When a surface Ti atom (bonded to 5 O, and to N of the adsorbate; 1.5 Å below the adsorbate-free surface's top heavy atom) beside intact adsorbed imidazole on hydroxylated anatase TiO2(001) at a terminal OH coverage of 4.7 nm⁻² (coverage 0.78 per nm²) is calculated with HSE06 ΔSCF on r²SCAN+rVV10 geometries (remark: the real surface's full reconstruction is left out; its calibration, in a metal, may not carry over; less sure for a transition metal in a compound), the core-level Ti 2p3/2 binding energy (from the vacuum level of the adsorbate-free surface, calibrated to one measured line) is 463.77 eV.
We ran harmonic transition-state theory on rev-vdW-DF2 on the reaction Ir(MeCp)(chd)* + O* → Ir(cyclo[C(CH2)CHCHCHCH])(chd)* + OH* on Ir(111) (chd: 1,3-cyclohexadiene) (remark: this method missed its lab check on barriers; an adsorbate's ring lies on the surface, and has nearly left its metal) and found that its log10 of the backward rate constant in s⁻¹ (300 °C, per site at unit coverages) is -16.1.